First-principles data

- monoclinic Be4Si3CN8 in C2, No. 5: PBEsol static relative permittivity 8.8
- orthorhombic ordered Sn0.125Ge0.625Si0.25 in Cmm2, No. 35, biaxially strained by +3% in the (001) plane: HISS+SOC volume 23.9 Å³/atom
- monoclinic ordered CdSnP0.5As1.5 in C2, No. 5: r²SCAN formation energy from the elements -0.20 eV/atom
- orthorhombic CaMgSeS in Amm2, No. 38, under uniaxial strain of -2.4% in the [010] direction: HSE06 calculated min. direct gap 3.645 eV, E_strained − E_unstrained 2.898 meV atom⁻¹, uniaxial stress (+ tensile, − compressive) -1.634 GPa
- trigonal In2GaAl3P6 in P31m, No. 157: PBEsol static relative permittivity 11.8
- rhombohedral Sr2SbCl in R-3m, No. 166: BEEF-vdW volume 36.4 Å³/atom
- rhombohedral GeSi5C6 in R3, No. 146: PBEsol volume 10.6 Å³/atom
- tetragonal Mg4Cd3O7 in I4/mmm, No. 139: PET-OMAD-S (machine-learned potential) bulk modulus 141 GPa
- orthorhombic ordered Cs2AuSb0.5As0.5 in Amm2, No. 38: r²SCAN formation energy from the elements -0.63 eV/atom
- trigonal Zr2CN in P3m1, No. 156, cell parameters taken from Ti2CN: PBEsol DOS within ~0.4 eV of EF 0.209 states/eV per atom
- tetragonal NaLaVO4 in P4/nmm, No. 129: PBEsol+SOC (remark: not the ground state) calculated band-gap energy 0.00 eV
- rhombohedral BSe (boron monoselenide) in R-3m, No. 166, biaxially strained by +1% in the (0001) plane: r2SCAN+rVV10 E_strained − E_unstrained 2.797 meV atom⁻¹, avg. in-plane stress (+ = tension) 2.768 GPa